DFT results

DFT-PBEsol run on K2AuI3Br2 (space group P-1) finished: volume = 37 Å³ per atom
DFT-HSE06 run on Sr2AsCl (space group R-3m) finished: formation energy = -1.8 eV per atom
DFT-PBEsol run on Pb2SnZnTe4 (space group P4/mmm) finished: reflectance at 589 nm = 67.29 %, refractive index at 589 nm = 4.129, extinction coefficient at 589 nm = 4.918, refractive index at 193 nm = 1.282, extinction coefficient at 193 nm = 1.872
r2SCAN+D3(BJ) run on Sn2PtS6 (space group C2/m), (001)-plane biaxial strain: -1% finished: energy relative to the unstrained cell = 1.324 meV/atom, mean in-plane stress, positive in tension = -0.938 GPa
DFT-PBEsol run on Zr3Fe2Ni (space group I4/mmm) finished: density = 7.944 g/cm³, mean distance to the nearest neighbour = 2.705 Å, lattice constant a = 4.423 Å, lattice constant c = 18.98 Å, mean distance from the Zr site to its 8 nearest neighbours = 2.719 Å
PET-OMat-S (machine-learned potential) run on SrZrF6 (space group Fm-3m) finished: shear modulus (Hill average) = 18.06 GPa, Young's modulus (Hill average) = 48.13 GPa, elastic constant C11 = 125.2 GPa, elastic constant C12 = 9.24 GPa, elastic constant C44 = 5.98 GPa, Poisson's ratio (Hill average) = 0.333
DD-RSH-CAM+SOC run on Sr3Bi2Se4Te2 (space group R-3m), in the Sr3Bi2S4Te2 lattice finished: calculated smallest direct gap = 0.331 eV
DFT-PBEsol run on Ba2HfO4 (space group I4/mmm), (110)-plane biaxial strain: -1% finished: lattice constant a = 4.130 Å, lattice constant c = 13.20 Å, density = 7.629 g/cm³, mean distance to the nearest neighbour = 2.215 Å, shortest distance from O to its first shell of neighbours = 2.065 Å, longest distance from O to its first shell of neighbours = 2.082 Å
SevenNet-0 (machine-learned potential) run on BaSb2O6 (space group C2/c) (remark: without LO-TO splitting) finished: highest zone-center phonon frequency = 662 cm⁻¹
DFT-HSE06 run on Al5PtCo2 (space group I4/mmm) finished: calculated band gap = 0.0 eV
SevenNet-l3i5 (machine-learned potential) run on GaP (space group R-3m), shear strain of +4.5% between the [11-20] and [1-100] directions finished: energy relative to the unstrained cell = 3.896 meV/atom, shear stress = 1.322 GPa
DFT-r2SCAN run on L12 TiPt3 (space group Pm-3m), -3% uniaxial strain along [110], other dimensions held finished: mean distance to the nearest neighbour = 2.692 Å, shortest distance from Pt to its first shell of neighbours = 2.692 Å, longest distance from Pt to its first shell of neighbours = 2.775 Å